Simulation summary

Task: estimate the MACE-MPA-0+D3(BJ) (machine-learned potential) result for I substituting for Se (site 1 of 3) in Mo2SSe3 in P3m1 (1 in 12).
Answer: substitution energy E_sub 0.81 eV

Q: What does DFT (PBE) give for Ge4Bi3SbTe10 in Pm?
A: The average volume per atom is 33.7 Å³ per atom.